Simulation summary

Ga2AlPAs2 in No. 44 by r²SCAN -> effective mass of electrons 0.12 m_0
Ga7BAs4Sb4 in No. 38, Se substituting for As (Se_{As}) (site 1 of 3), 1/8 substitution by OFR2 (remark: doubtful: it includes the strain energy of another functional's geometry) -> substitution energy E_sub 0.34 eV
MnIr3 in No. 187 by r²SCAN -> DOS near EF (about ±0.4 eV) 0.925 states/eV per atom
YZnPS in No. 166, 2D slab, layer count 1 by LDA (remark: doubtful: it includes the strain energy of another functional's geometry) -> formation energy -1.20 eV atom⁻¹
TiIn in Pmma by HSEsol (remark: doubtful) -> average vF 3.330 10⁵ m/s
HfZr2Cr2N5(001) in No. 12, film thickness 9.8 Å by r²SCAN (remark: doubtful: the result may have an error that comes from the set-up or the analysis) -> largest local spin magnetic moment μ_spin 2.939 μB
tetragonal SrHfO3 in I4/mcm, Ta substituting for Hf, 25% Ta by r²SCAN (remark: doubtful) -> average distance from the impurity site to the 6 nearest atoms 2.018 Å
MgFe2 in No. 227, neutral Fe vacancy (V_{Fe}), 24-atom supercell by GAM (remark: doubtful) -> net spin magnetisation per cell 39.33 μB
Pd5SnSe2, Ni substituting for Pd (Ni_{Pd}) (10-fold site) in a sheet, 1/20 substitution by BEEF-vdW -> vacuum work function 5.10 eV
Pb7S3Se4 in No. 8, neutral Se on the S site (Se_{S}) (site 2 of 3), 42-atom supercell by GW (G0W0@r2SCAN) -> calculated widest gap in the density of states around EF 0.703 eV, calculated highest occupied to lowest unoccupied eigenvalue gap 0.703 eV
GeHfO3 in No. 160, vanadium substituting for Hf, 1/9 substitution by GGA-PBEsol -> calculated widest gap in the density of states around EF 1.604 eV, calculated highest occupied to lowest unoccupied eigenvalue gap 0.285 eV
MgCdZnS3 in Cm, neutral Cd vacancy, 36-atom cell, from the pure elements by r2SCAN+rVV10 -> formation enthalpy 4.70 eV